ScTa5Nb10C8 [Cm] (far pair) was studied in r2SCAN+SOC (remark: doubtful: it includes the strain energy of another functional's geometry), where its pair interaction energy E_int (negative values indicate attraction) equals 0.061 eV.